formula & symmetry & case & theory & remark & result \\
\hline
the reaction HCHO* → HCO* + H* on Ru(0001) precovered with 1.3 dmbd per nm² & - & 1.59 nm² cell, dmbd: 2,3-dimethylbutadiene & rev-vdW-DF2 & this method missed its lab check on clean surfaces' barriers; the clean surface's cell may differ in width & transition-state energy relative to that on the clean surface, both referenced to the gas phase -0.05 eV \\
Al(CH$_{3}$)Br(ads) → AlBr(ads) + CH$_{3}$(ads) on Al-terminated ZrAl3-type ZrAl$_{3}$(110) & - & - & rev-vdW-DF2 & this method puts whole depositions too far uphill & reaction energy for separately adsorbed reactants and products 0.43 eV \\
Si$_{0.5}$Ge$_{0.5}$(100)-2×1 with one H saturating the dangling bond of each dimer atom & - & etch step (*Ge)(*Si)(*SiH)GeF + HF(g) + H2O(g) → (*Ge)(*Si)GeF2 + *SiH2 + H2O(g) (HF breaking the Ge-Si dimer bond, with H2O as the proton's relay), Ge with F at 1.77 Å, Si at 2.40 and 2.46 Å and Ge at 2.44 Å in the initial state, 2.46 Å bond ruptured, 1.22 nm² per cell & transition-state theory on HSE06-D3(BJ)//r2SCAN+rVV10 with a ωB97M-V cluster correction & r2SCAN+rVV10 missed its lab check on barriers; one random arrangement of the alloy & common logarithm of the rate coefficient in s⁻¹ for crossing the barrier from the adsorbed state at 25 °C -14.0; common logarithm of the rate coefficient in s⁻¹ for crossing the barrier from the adsorbed state at 250 °C -2.8; common logarithm of the rate coefficient in s⁻¹ for crossing the barrier from the adsorbed state at 600 °C 3.1 \\
α-cristobalite SiO$_{2}$(101) surface with 4.9 single silanol groups per nm² & - & band of the C-H stretch of CH bonded to two C and Ir (mixed with the antisymmetric C-H stretch of CH2 bonded to two C; 5 modes per cell) at the reacting site after the step O-H* + Ir(EtCp)(cod) → O-Ir(cod)* + EtCpH (cod = 1,5-cyclooctadiene), simulation cell of 1.6 nm² & rev-vdW-DF2 & such values missed their lab check in r2SCAN+rVV10; the product may have lower forms & intensity-weighted harmonic frequency ΣI_iω_i/ΣI_i 2976 1/cm \\
bare amorphous Al2O3 & - & Al atom (bonded to 3 C, and to O of the surface) of intact adsorbed AlMe3, coverage 0.90 per nm² & r2SCAN+rVV10 & one small patch, and a learned potential made the glass; at best metastable, as a reacted form is lower & distance from Al to its nearest bonded C neighbour 1.95 Å; maximum bond distance r$_{max}$(Al–C) 2.26 Å; adsorbate–surface Al–O bond length 1.80 Å; vertical position with respect to the top non-H surface atom prior to adsorption 1.8 Å \\
In-Ga-Zn oxide (amorphous, 1:2:1 metal atomic ratio) & - & O atom (bonded to 1 In, 1 Ga and 2 Zn; 2.54 Å from the defect) at an O vacancy holding one H (charge -1; as H on metal; the missing O was bonded to 1 In, 1 Ga and 1 Zn; nearest metals Ga at 1.8 Å, Zn at 2.1 Å, In at 2.6 Å, Zn at 3.0 Å and Ga at 3.2 Å) & LAK on r2SCAN geometries & such values missed their lab check; a learned potential made the glass; it may ionize in a larger cell; metals trap two of the electrons, and in HSE06 such forms are almost never as stable as charge +1; the sign means little, as η is near 1 & ¹⁷O NMR quadrupolar coupling parameter C_Q -3.27 MHz \\
wurtzite GaN & P6$_{3}$mc, no. 186 & Ag replacing Ga, charge -1, spin 1/2, about C3v symmetry, nucleus: Ga with 4 N at 1.88 to 1.96 Å, 3.87 Å from the atom with the most spin, mean of 6 alike & PBEsol on HSE06 geometries & - & nuclear quadrupole coupling constant (NQCC) of gallium-69 -17.4 MHz; spin density integrated over the atom's Voronoi cell -0.001 electrons \\
mono-H-terminated Ge(111), one H per top-layer Ge & - & etch step (*Ge)Si(OH)3 + H(g) → *Ge• + SiH(OH)3(g) (H• breaking the last Si-Ge back bond, from the Si side), cell area 1.25 nm² & HSE06-D3(BJ)//r2SCAN+rVV10 & this method missed its lab check on barriers; no saddle was found; semilocal DFT tends to lower or remove radicals' barriers & overall barrier including desorption (largest rise from any state to a later one) 0.34 eV \\
the reaction Al(acac)I* → Al(acac)* + I* on Al-terminated Ni2Al3(10-11) & - & acac: acetylacetonate & RPBE//rev-vdW-DF2 & this method puts whole depositions too far uphill & reaction energy for separately adsorbed reactants and products -0.06 eV \\
*Mo(NH$_{2}$)Cl$_{5}$ + *H → *Mo(NH$_{2}$)Cl$_{4}$ + *HCl over Mo/N-terminated β-phase Mo$_{2}$N(001) & - & - & harmonic transition-state theory on rev-vdW-DF2 & this method missed its lab check on barriers; a much lower path may exist; only an estimate, as no saddle converged & log10 of the forward rate coefficient in s⁻¹ per surface site at 200 °C, for unit coverages of the reactants -3.5; log10 of the forward rate coefficient in s⁻¹ per surface site at 300 °C, for unit coverages of the reactants -0.7; log10 of the forward rate coefficient in s⁻¹ per surface site at 400 °C, for unit coverages of the reactants 1.2; log10 of the reverse rate constant in s⁻¹ at 300 °C, per site at unit coverages -10.5 \\
amorphous ZrF$_{4}$ model & - & reaction Zr(acac)2* + F* + Sn(acac)2(g) → Zr(acac)3* + SnF(acac)(g) at a top Zr atom (originally bonded to 6 F), cell area 1.39 nm² & r2SCAN+rVV10 & not checked against measurements; a state may be metastable; crowded by its periodic images; one site of one small amorphous model & reaction energy of ligand uptake 0.55 eV \\
orthorhombic (Pca2_1) Hf$_{0.5}$Zr$_{0.5}$O$_{2}$(001) ferroelectric capacitor with Mo(110) electrodes at zero bias & - & 8 cation planes thick, ordered alloy, bcc Mo strained to fit the film, single domain, polarization counted from cubic fluorite, with Sn in place of all the outermost cations at its top interface, polarized away from the top interface & PBEsol with a finer k-mesh on r2SCAN+rVV10 geometries & the same calculation in HSE06 missed its lab check; an interface reacted & n-type Schottky barrier with polarisation pointing away from the interface 2.13 eV; electron barrier height for polarization directed toward the interface 1.29 eV; Φ$_{p}$ (P pointing away from the interface) 1.89 eV; hole barrier Φ$_{h}$ at the interface with positive bound polarization charge 2.73 eV \\
*MoOCl$_{3}$ → *MoOCl$_{2}$ + *Cl on Mo(110) predosed with hydrogen to 10.7 atoms nm⁻² & - & A = 1.12 nm² & r2SCAN+rVV10//rev-vdW-DF2 & the same calculation in rev-vdW-DF2 missed its lab check on clean surfaces' barriers; it may split as it lands; the barrier may be too low, as DFT didn't follow the whole path & forward activation barrier from the adsorbed reactant 0.33 eV \\
conversion of surface-bound Rh(N,N′-dimethylacetamidinato)(CO)$_{2}$ into Rh(CH$_{3}$NC(CH$_{3}$)NCH$_{2}$)(CO)$_{2}$* and an adsorbed H atom on a (111) rhodium surface with 10.2 coadsorbed O atoms per nm² & - & 1.57 nm² cell, Me-amd: N,N'-dimethylacetamidinate & harmonic transition-state theory on optB88-vdW//rev-vdW-DF2 & the same calculation in rev-vdW-DF2 missed its lab check on clean surfaces' barriers; may be too fast, as any rise to the separated fragments isn't counted & log10 of the rate constant of the forward reaction in s⁻¹ at 200 °C 8.2; log10 of the rate constant of the forward reaction in s⁻¹ at 300 °C 9.3; log10 of the rate constant of the forward reaction in s⁻¹ at 400 °C 10.1 \\
non-crystalline In-Ga oxide of metal composition In:Ga = 2:1 & - & Ga atom (neighbours O at 1.83, 1.88, 1.89 and 1.89 Å; nearest metal Ga at 3.10 Å; 1.94 Å from the defect) at an O vacancy (charge +2; the missing O was bonded to 2 In and 1 Ga; nearest metals Ga at 1.9 Å, In at 2.5 Å, In at 2.8 Å, In at 3.2 Å and In at 3.6 Å) & LAK ΔSCF on r2SCAN geometries & not checked against measurements; a learned potential made the glass; includes a lasting rearrangement of the glass; without the cell's charged background, about 0.2 eV higher per unit of positive charge & Ga 2p core-level binding energy shift relative to the Ga average in the defect-free film 0.16 eV \\
fluorosilicate glass (SiOF) with 7% F (modelled as Si36F8O68) & - & reaction Si-F + H2S → Si-SH + HF of one molecule with one Si-F bond, at one 1.58 Å bond picked as typical, with the attacked Si bonded to F at 1.58, O at 1.60, O at 1.60 and O at 1.62 Å, and the leaving F to 1 Si & rev-vdW-DF2 on r2SCAN+rVV10 geometries & not checked against measurements; the glass is a bond-switching model & ΔE(free molecule + empty glass → pre-reaction complex) -0.45 eV \\
Au on Mo's site in amorphous Mo2C & - & mean over sites & PBEsol on r2SCAN geometries & not checked against measurements; a learned potential made the glass; some hops end in hardly any well; some hops differ from the host atom's; sites were chosen for an easy hop of the host's atom & relative activation energy for vacancy hopping vs Mo (barrier difference less binding) -1.14 eV \\
Si(110), with one H on each top Si atom & - & C atom (in CH3O2; bonded to 2 H and 2 O) of reacted HCOOH (turned into CH3O2 (with H from the slab, on Si)), coverage 0.80 per nm² & PBEsol ΔSCF on r2SCAN+rVV10 geometries & not checked against measurements; other products may be lower & C 1s binding energy shift vs. gaseous HCOOH (reference C bonded to H and 2 O) -3.09 eV \\
Ti2AlN & P63/mmc & F trapped at a vacancy of N, F next to 6 Ti & RPBE on rescaled r2SCAN geometries & not checked against measurements & interstitial F–vacancy binding energy without zero-point correction (positive = attractive) 0.87 eV; E$_{b}$(F–vacancy) for interstitial F (positive = bound, incl. r²SCAN ZPE) 0.86 eV \\
NiSi(010) (clean surface, Pnma indexing, b = shortest axis) & - & surface Si atom (bonded to 4 Ni and Si, and to O of the adsorbate; level with the adsorbate-free surface's top heavy atom) beside intact adsorbed Si(OEt)4, adsorption density 0.44 nm⁻² & RPBE ΔSCF on r2SCAN+rVV10 geometries & its lab check passed, but had no case like this; the thin slab distorts; the surface is metastable, as it has a lower form & BE(Si 2p3/2) relative to the Fermi edge with single-line experimental calibration 100.15 eV; Si 2p3/2 chemical shift referenced to the substrate's own Si 2p3/2 line 0.47 eV \\
non-crystalline In-Zn oxide of metal composition In:Zn = 1:2 & - & O atom (bonded to 4 Zn; 2.65 Å from the defect) at an O vacancy (charge +2; the missing O was bonded to 2 In and 2 Zn; nearest metals In at 2.4 Å, In at 2.4 Å, Zn at 2.5 Å, Zn at 2.5 Å and Zn at 2.8 Å) & DFT (r2SCAN) & not checked against measurements; a learned potential made the glass; includes a lasting rearrangement of the glass; without the cell's charged background, about 0.2 eV higher per unit of positive charge; with the core hole its sign may differ & initial-state O 1s core-level binding energy shift relative to the O average in the defect-free film 0.22 eV; initial-state ΔBE(O 1s) vs. the same atom without the defect 0.34 eV \\
non-crystalline In-Zn oxide of metal composition In:Zn = 1:5 & - & Zn atom (bonded to 4 O; 3.80 Å from the defect) at an O vacancy holding two H (charge 0; as two H on metals; the missing O was bonded to 4 Zn; nearest metals Zn at 1.7 Å, Zn at 2.0 Å, Zn at 2.1 Å, Zn at 2.6 Å and In at 3.1 Å) & DFT (r2SCAN) & such values missed their lab check; a learned potential made the glass & ⁶⁷Zn C_Q 32.3 MHz; quadrupole asymmetry parameter η 0.52 \\
LiF(100) & - & ligand transfer F* + Htfac → tfac* + HF (tfac = trifluoroacetylacetonate), which hands tfac to a top Li atom (originally bonded to 5 F), 1.18 nm² cell & ωB97M-V//r2SCAN+rVV10 & not checked against measurements; includes a rearrangement after desorption; the ligand ends on another atom & energy of the desorbed gaseous product relative to its adsorbed state -0.34 eV \\
4H-SiC & - & complex formed by F replacing C and Si on the C site, 4H polytype, charge 0, spin 1/2, on the quasi-cubic site of C and the quasi-cubic site of C, about C1 symmetry, nucleus: Si with 2 C at 1.88 to 1.91 Å and 2 Si at 2.21 to 2.45 Å, 3.21 Å from the atom with the most spin & DD-PBE0 on HSE06 geometries & - & spin density integrated over the atom's Voronoi cell 0.064 electrons \\